Simulation summary

TaNbRu4Pt2 (space group #139) was studied in optB86b-vdW, where its E_f equals -0.42 eV per atom.
Within HSE03, LaYMn2Os2P4 (space group #21) (remark: without LO-TO splitting) is found to have an ω_max(Γ) of 484 1/cm.
Within PET-OMat-S (machine-learned potential), AgCa2Br5 (space group #15) is found to have an E_f of -1.70 eV per atom.
Within r2SCAN, LiLa2AuO2Te2 (space group #115) ((001) biaxial strain, ε = +0.75%) is found to have a strain along the (001) plane normal of -0.866 %.
Within rMS-RPBEl, Ba2Sr2Ag (space group #123) is found to have a density of states N(E) averaged over approximately E_F ± 0.2 eV of 1.013 states/eV per atom.
Experiment gives Mo3C2 (phase not stated) a formation enthalpy of -64 kJ/mol. Within r2SCAN, Mo3C2 (space group #12) is found to have an E_f of -0.08 eV per atom.
Within PBEsol, Mn3Pt (space group Pm-3m) (+1% biaxial strain in the (110) plane) (remark: doubtful) is found to have an atomic volume of 12.0 Å3/atom.
Within SevenNet-l3i5 (machine-learned potential), Ru2RhAl3 (space group #65) (lattice parameters set to Ru2NiAl3 values) is found to have a lowest Γ-point phonon frequency excluding acoustic modes (imaginary reported as negative) of 98.35 1/cm.
Within PET-MAD-S 1.6 (machine-learned potential), Hf2AgCu (space group #99) is found to have a compression modulus of 122 GPa.
Ga2SeS2 (space group #44) was studied in PBEsol, where its maximum zone-centre vibrational frequency of the computational cell equals 337.3 1/cm.
CdZn2SeTeS (space group #8) was studied in r2SCAN, where its reciprocal of the direction-averaged inverse hole effective mass equals 0.341 m0, its polycrystalline shear modulus in the Voigt-Reuss-Hill approximation equals 22.82 GPa, its Young's modulus (Voigt–Reuss–Hill average) equals 60.35 GPa, its Hill-averaged Poisson ratio equals 0.323 and its longitudinal acoustic velocity (polycrystalline average) equals 4.073 km/s.
Within PET-MAD-S 1.6 (machine-learned potential), Li2InAlSe3S (space group #8) is found to have an atomic volume of 23.6 Å3/atom.
NbVC (space group P4/nmm) was studied in PBEsol, where its compression modulus equals 255 GPa.
TiTaAl4 (space group #38) was studied in HSE06, where its calculated band gap E_g equals 0.00 eV.
LiScAuTl (space group F-43m) was studied in PET-OMat-S (machine-learned potential) (remark: without LO-TO splitting), where its ω_max(Γ) equals 314 1/cm.
Within r2SCAN, Sr3CaAu (space group #221) is found to have a lattice parameter along the a axis of 6.147 Å, a density ρ of 3.574 g/cm³ and a mean nearest-neighbor separation of 3.328 Å.